Within LAK on r2SCAN geometries, an O atom (bonded to 1 In, 1 Ga and 1 Zn; 3.27 Å from the defect) at interstitial H (charge -1; as a hydroxyl; nearest metals Ga at 2.5 Å, Zn at 2.7 Å, In at 2.8 Å, In at 3.1 Å and In at 3.1 Å) in InGaZnO$_4$ in a low-density amorphous state at 4.75 g/cm³ (remark: such values missed their lab check; a learned potential made the glass; metals trap two of the electrons, and in HSE06 such forms are almost never as stable as charge +1; includes a lasting rearrangement of the glass) is found to have an electric quadrupole coupling constant C_Q of the O-17 nucleus of 5.52 MHz.